* Mo self-diffusion along the Σ7 (321)[-111] symmetric tilt grain boundary in bcc Mo: RPBE (remark: the same calculation in r2SCAN missed its lab check) formation energy of a Mo vacancy, E_f^vac 1.52 eV, Mo self-interstitial formation energy 1.60 eV
* Mo self-diffusion along the coincidence interface of Mo(110) with Ru(0001), CSL-type match of 15:16 surface cells, in-plane rotation 24.7°, Ru strain 3% and 0.9%: RPBE (remark: the same calculation in r2SCAN missed its lab check; an idealized interface) formation energy of a Mo vacancy, E_f^vac 1.75 eV